| Crystal | Symmetry | Case | measured | Theory | Remark | Result |
|---|---|---|---|---|---|---|
| MnBaPAs | I4/mmm | -0.8% biaxial strain in the (110) plane | - | PBEsol | - | net spin moment 0.00 μ_B/atom |
| Ta2O5 | Cmmm | - | Ta2O5 (phase not stated): band gap = 3.9 eV | GLLB-SC | - | computed band gap 4.40 eV |
| Ga3ScO6 | Cm | +2% biaxial strain in the (001) plane | - | PBEsol | - | average electron effective mass 0.28 m0 |
| CoAl | P63/mmc | no spin | - | PBE | doubtful: it includes the strain energy of another functional's geometry | energy relative to the ferromagnetically initialized state 17.36 meV per Co atom |
| AuIn4 | C2/m | - | - | r2SCAN+rVV10 | - | DOS near EF (about ±0.2 eV) 0.379 states/eV per atom |
| Zr3SrBa2O9 | Amm2 | - | - | PBE | - | formation energy from the elements -3.30 eV/atom |
| ZrTaCN | P3m1 | - | - | LDA | - | DOS near EF (about ±0.2 eV) 0.697 states/eV per atom; average vF 2.967 10⁵ m/s |
| HfTlAlBi2 | P-4m2 | - | - | PBE | - | formation energy from the elements 0.12 eV/atom |
| CuAu-type In0.5Ga0.5P | - | - | - | PBEsol | - | isotropic shear modulus μ (Hill approximation) 40.45 GPa; Young's modulus (Voigt–Reuss–Hill average) 102.8 GPa; single-crystal elastic constant C11 135.8 GPa; single-crystal elastic constant C12 30.14 GPa; single-crystal elastic constant C13 56.44 GPa |
| ordered W0.75Mo0.25O3 | I4mm | +0.5% biaxial strain in the (001) plane | - | PBEsol | - | lattice parameter a 7.562 Å; lattice parameter c 7.843 Å; crystal density 6.216 g/cm3; nearest-neighbor distance averaged over all atoms 1.831 Å; shortest W nearest-neighbour distance 1.756 Å; longest center-to-vertex distance in the W coordination polyhedron 1.910 Å |
| ordered In0.5Ga0.5S0.5Te0.5 | Pmn21 | +3% uniaxial strain along [100] | - | PBEsol | - | V/N 25.2 Å³ per atom |
| VW2Ti3N6 | Amm2 | at 2 GPa | - | PBE | - | lattice parameter a 5.341 Å; lattice parameter b 2.878 Å; lattice parameter c 14.94 Å; crystal density 9.342 g/cm3; nearest-neighbor distance averaged over all atoms 2.111 Å; shortest N nearest-neighbour distance 2.091 Å |
| Cs | Im-3m | +1.5% biaxial strain in the (111) plane | unstrained Cs (bcc, Im-3m): band gap = 0 eV (a metal, no gap) | PBE | - | computed band gap 0.00 eV |
| ZrSrTe3 | P63/mmc | - | - | PW91 | doubtful: it includes the strain energy of another functional's geometry | formation energy from the elements -1.04 eV/atom |
| B2 NiAl | Pm-3m | - | - | MACE-MPA-0 (machine-learned potential) | - | isotropic aggregate VP 6.678 km s⁻¹; transverse sound velocity vt of the polycrystalline aggregate 3.437 km s⁻¹; θD from elastic constants 500.5 K |
| Ni2NF | P-4m2 | - | - | PBE | doubtful | DOS near EF (about ±0.2 eV) 0.324 states/eV per atom |